DFT results

According to transition-state theory on RPBE with r2SCAN+rVV10's prefactor, a single Ru adatom at a close-packed step of Cu(100) (remark: the same calculation in r2SCAN+rVV10 missed its lab check on barriers; the adatom is metastable, as it's lower once it enters or rearranges the surface; the prefactor is assumed, and may be tenfold off) has a rate per path of descending the step by exchange (25 °C) of 5.5e+06 s⁻¹, a rate per path of descending the step by exchange (100 °C) of 8.1e+07 s⁻¹, a rate per path of descending the step by exchange (250 °C) of 1.8e+09 s⁻¹ and a rate per path of descending the step by exchange (400 °C) of 9.8e+09 s⁻¹.
According to B2GP-PLYP-D3(BJ)//ωB97X-D3(BJ), gaseous IrOBr (name: bromooxoiridium) (remark: not checked against measurements; a ground state's spin is unsure; spin-contaminated) has an adiabatic electron affinity of 2.42 eV and an anion vertical detachment energy of 2.72 eV.
At the ωB97M-V//r2SCAN+rVV10 level, gaseous InH3 (remark: only r2SCAN+rVV10 has a lab check's verdict) shows a dimerisation energy (per dimer, negative if bound) of -1.03 eV.
At the r2SCAN+rVV10 level, a Pca2_1 ZrO2 (010) slab in vacuum (6 cation layers) (polarization along c, H2O adsorbed on both sides, 4 per side per 27 Å² surface cell) (remark: not checked against measurements; some molecules are loosely bound and turn easily; sensitive to the arrangement of H; the k-mesh can miss a band edge) shows an ionisation energy (face with the higher vacuum level) of 7.75 eV, an ionisation energy (face with the lower vacuum level) of 6.29 eV, an electron affinity (face with the higher vacuum level) of 3.30 eV, an electron affinity (face with the lower vacuum level) of 1.84 eV and a computed band gap (counting any surface states) of 4.45 eV.
At the r2SCAN-D4/SMD//B3LYP-D4 level, the aqueous cleavage of the Si-As bond of Si(OH)3-AsH2 (a cluster model of arsenic-doped silicon) by HF2⁻ (3 further explicit waters, etchant at 1 mol/L, associative path) (remark: this method missed its lab check; the change with temperature is unreliable) shows a log10 of the Eyring rate per bond in s⁻¹ (80 °C, 1 mol/L of etchant) of 2.7.
According to PBE0-D3(BJ)//ωB97X-D3(BJ), the gas-phase dissociative electron attachment e⁻ + [GaH3]2 → GaH3⁻ + GaH3 (remark: not checked against measurements) has a thermochemical threshold energy at 0 K of 0.75 eV.
According to HSE06, a C-on-Si substitution neighboring a Ge-on-Si substitution (C(Si)–Ge(Si)) in alpha-quartz SiO2 (charge -1, spin 1/2, about C1 symmetry, nucleus: Si with 4 O at 1.58 to 1.63 Å, 3.25 Å from the atom with the most spin) (remark: this charge is never the stable one; the isotropic part lacks core polarization) has a principal ²⁹Si hyperfine value (smallest in size) of -27.4 MHz, a principal ²⁹Si hyperfine value (middle in size) of -27.5 MHz and a principal ²⁹Si hyperfine value (largest in size) of -31.8 MHz.
At the optB88-vdW//rev-vdW-DF2 level, cleavage of oxygen from surface-bound WO2F2, with WOF2 and O both staying adsorbed, on tetragonal WSi2(112) terminated by silicon (remark: this method puts whole depositions too far uphill; the surface itself rearranges) shows a reaction energy (each species adsorbed separately) of 0.87 eV.
At the DD-r2SCAN level, a Mg-on-Al substitution neighboring an Al vacancy defect (Mg(Al)–Vac(Al)) in wurtzite AlN in #186 (lowest-energy configuration for each charge state) (remark: the spin is unsure; the pair may not be bound; its two charges lie on unlike sites or axes; not checked against measurements) shows a transition level above valence band (-1/-2) of 2.86 eV, a pressure coefficient of the transition level's height above the valence band (-1/-2) of 2 meV/GPa and a pressure coefficient of the transition level's depth below the conduction band (-1/-2) of 42 meV/GPa.
According to ωB97X-D3(BJ), gaseous HfCpH (name: (cyclopentadienyl)hydridohafnium) (remark: a ground state's spin is unsure; a structure keeps a stray imaginary mode) has a shortest Hf-C distance (center to ligand) of 2.494 Å, a longest Hf-C distance (center to ligand) of 2.532 Å, a Hf-H distance (center to ligand) of 1.886 Å and a Cp-Hf-H angle of 179 degrees.
At the PBEsol level, a single Ru adatom on 1 ML pseudomorphic Ag/W(110) (remark: the same calculation in r2SCAN+rVV10 missed its lab check on metal adatoms; the clean slab's structure differs between functionals; the added element's arrangement is assumed) shows an adsorption energy from the free atom (negative if bound) of -3.734 eV.
According to B2GP-PLYP-D3(BJ)//ωB97X-D3(BJ), the Si(NH2)2⁺ + NH2⁻ channel in the electron-impact ion-pair dissociation of gas-phase Si(NH2)3 (remark: not checked against measurements) has a thermochemical threshold energy at 0 K of 9.89 eV.
At the dielectric-dependent range-separated hybrid r2SCAN level, Ta_Hf in free-standing monolayer 1T-HfSe2 (remark: such values missed their lab check) shows a transition level above valence band (+1/0) of 1.10 eV, a transition level below conduction band (+1/0) of 0.96 eV, a transition level relative to the vacuum level (+1/0) of -5.40 eV, a transition level above valence band (0/-1) of 1.57 eV, a transition level below conduction band (0/-1) of 0.49 eV and a transition level relative to the vacuum level (0/-1) of -4.93 eV.
At the HISS level, an S vacancy with added 2 F near the interface of amorphous SiO2 on monolayer MoS2 (1.5 Å into the monolayer MoS2 from interface 1) (remark: one site in one model; a nearby site is lower; a lower state of another sort isn't counted; the same calculation in HSE06 missed its lab check) shows a transition level above valence band of monolayer MoS2 (+2/0) of 0.12 eV.
At the transition-state theory on HSE06-D3(BJ)//r2SCAN+rVV10 (no better than guessing on published processes) level, the initial uptake of tetrakis(dimethylamido)hafnium after the inhibitor (dimethylamino)trimethylsilane (100 Pa; a layer with a one-molecule gap in each cell wherever it stays) on Si0.5Ge0.5(100)-(2×1), with one H on each dimer atom versus amorphous HfO2 with 6.7 OH per nm² (precursor at 10 Pa) (remark: r2SCAN+rVV10 missed its lab check on sticking probabilities; first steps on ideal surfaces, not a film's selectivity; one patch of a glass that a learned potential made; this approach missed its lab check on selectivity; uptake on H-terminated SiGe may be too low; uptake on HfO2 is rough) shows a log10 of the uptake rate on H-terminated SiGe over that on HfO2 (150 °C) of -1.6 and a log10 of the uptake rate on H-terminated SiGe over that on HfO2 (250 °C) of -2.5.
At the PBEsol + transition-state theory with r2SCAN vibrations level, the Al vacancy on Al-terminated L10 TiAl(001) (ideal surface with the energetically preferred termination) (remark: the same calculation in r2SCAN missed its lab check on pure metals' adatoms) shows a log10 of the defect's own diffusion coefficient in cm²/s at 300 °C of -6.0, a log10 of the surface mass-transport diffusivity δD in cm³/s at 100 °C (stoichiometric crystal) of -25.9, a log10 of the surface mass-transport diffusivity δD in cm³/s at 300 °C (stoichiometric crystal) of -19.7 and a log10 of the surface mass-transport diffusivity δD in cm³/s at 400 °C (stoichiometric crystal) of -18.0.